{"compound": "iridium oxide (IrO2)", "space_group": "P42/mnm", "system": "He_i migration", "method": "r²SCAN+rVV10 on rescaled r²SCAN geometries", "remark": "not checked against measurements", "Em along [001] (no ZPE) [eV]": 0.08, "diffusion barrier along [001] with r2SCAN zero-point correction [eV]": 0.07}
{"compound": "Ta5N6", "space_group": "P63/mcm", "system": "F_i migration", "method": "r2SCAN", "remark": "not checked against measurements; the real crystal is probably full of vacancies, unlike this ideal one", "Em along [001] (no ZPE) [eV]": 2.44, "ZPE-corrected diffusion barrier along [001] [eV]": 2.47}
{"compound": "TiSi2", "space_group": "Cmcm", "system": "He migration by the interstitial mechanism", "method": "PBEsol on rescaled r²SCAN geometries", "remark": "not checked against measurements; reaching this path from the most stable site may cost more", "Em along [001] (no ZPE) [eV]": 0.89, "diffusion barrier along [001] with r2SCAN zero-point correction [eV]": 0.83}
{"compound": "tungsten disilicide (WSi2)", "space_group": "I4/mmm", "system": "P_i migration, along the migration path, P displaces a host Si atom and occupies its site", "method": "PBEsol on rescaled r²SCAN geometries", "remark": "not checked against measurements; reaching this path from the most stable site may cost more", "Em along [001] (no ZPE) [eV]": 1.08, "diffusion barrier along [001] with r2SCAN zero-point correction [eV]": 1.05}